DFT results

amorphous In-Ga-Zn oxide (In:Ga:Zn = 2:1:2), In atom (bonded to 5 O; 2.68 Å from the defect) at interstitial H (charge -1; as a hydroxyl; nearest metals Zn at 2.6 Å, In at 2.7 Å, In at 2.7 Å, In at 2.8 Å and Zn at 3.0 Å)
functional: r2SCAN
remark: not checked against measurements; a learned potential made the glass; metals trap two of the electrons, and in HSE06 such forms are almost never as stable as charge +1; includes a lasting rearrangement of the glass; without the cell's charged background, about 0.2 eV higher per unit of positive charge; with the core hole its sign may differ
ΔEB(In 1s, initial state) with respect to the pristine-film In average: 0.12 eV
initial-state In 1s core-level binding energy shift relative to the same atom in the defect-free structure: 0.23 eV

reaction In(PH3)(g) + e⁻ → In⁻(g) + PH3(g)
functional: B2GP-PLYP-D3(BJ)//ωB97X-D3(BJ)
remark: not checked against measurements; an atom's spin-orbit lowering may be too small
thermochemical threshold at 0 K: -0.09 eV